crystal, space group, case, functional, mean nearest-neighbour (NN) spacing [Å], minimum first-shell distance around O [Å], maximum first-shell bond length around oxygen [Å]
VNbO4, Pmmm, "+1.5% biaxial strain in the (001) plane, other dimensions held", PBE, 2.009, 2.001, 2.065